{"formula": "ScGeSbO₆", "sg": "No. 102", "xc": "r²SCAN", "remark": "signs depend on the cell's orientation", "piezoelectric strain coefficient (d15) [pC/N]": 1.1, "piezoelectric strain coefficient (d31) [pC/N]": 0.1, "piezoelectric strain coefficient (d33) [pC/N]": -0.1}
{"formula": "Ba₂Ag₂AsP", "sg": "No. 187", "xc": "r2SCAN+rVV10 and r2SCAN", "remark": "signs depend on the cell's orientation", "piezoelectric strain coefficient (d22) [pC/N]": -0.5}
{"formula": "VP2S6", "sg": "P1", "xc": "r2SCAN+rVV10 and HSE06", "remark": "signs depend on the cell's orientation", "piezoelectric strain coefficient (d21) [pC/N]": -1.2, "piezoelectric strain coefficient (d22) [pC/N]": -1.1, "piezoelectric strain coefficient (d23) [pC/N]": 0.4, "piezoelectric strain coefficient (d24) [pC/N]": 8.6, "piezoelectric strain coefficient (d25) [pC/N]": -8.8, "piezoelectric strain coefficient (d26) [pC/N]": 1.4}
{"formula": "Y3AlVS7", "sg": "P63", "xc": "r2SCAN and HSE06", "remark": "signs depend on the cell's orientation", "piezoelectric strain coefficient (d14) [pC/N]": 0.6, "piezoelectric strain coefficient (d15) [pC/N]": 2.4, "piezoelectric strain coefficient (d31) [pC/N]": 1.5, "piezoelectric strain coefficient (d33) [pC/N]": -8.1}
{"formula": "ordered BaTe₀.₅Se₂.₅", "sg": "No. 8", "xc": "r2SCAN+rVV10 and r2SCAN", "remark": "signs depend on the cell's orientation", "piezoelectric strain coefficient (d31) [pC/N]": 2.9, "piezoelectric strain coefficient (d32) [pC/N]": 0.0, "piezoelectric strain coefficient (d33) [pC/N]": -2.1, "piezoelectric strain coefficient (d35) [pC/N]": -1.3}
{"formula": "Eu₂GeSe₄", "sg": "No. 4", "xc": "PBEsol+U", "remark": "signs depend on the cell's orientation", "piezoelectric strain coefficient (d34) [pC/N]": -3.6, "piezoelectric strain coefficient (d36) [pC/N]": -0.7}
{"formula": "PbZrO4", "sg": "I41md", "xc": "r²SCAN", "remark": "signs depend on the cell's orientation", "piezoelectric strain coefficient (d15) [pC/N]": -2.0, "piezoelectric strain coefficient (d31) [pC/N]": 0.7, "piezoelectric strain coefficient (d33) [pC/N]": -1.7}
{"formula": "RbCu₂TaTe₄", "sg": "No. 40", "xc": "r2SCAN+rVV10 and r2SCAN", "remark": "signs depend on the cell's orientation", "piezoelectric strain coefficient (d15) [pC/N]": 9.3, "piezoelectric strain coefficient (d24) [pC/N]": 3.3, "piezoelectric strain coefficient (d31) [pC/N]": -0.8, "piezoelectric strain coefficient (d32) [pC/N]": 0.2, "piezoelectric strain coefficient (d33) [pC/N]": 1.7}